CoZnSr3O6(001) surface [C2/c], outermost layer O, subsurface Co, from the bulk band edges by r2SCAN+U => VBM depth below vacuum 6.2 eV
ordered In0.5Ga0.5N(010) surface [Pmc21], outermost layer N, subsurface Ga, from the bulk band edges by hybrid DFT (HSE06) => VBM depth below vacuum 6.5 eV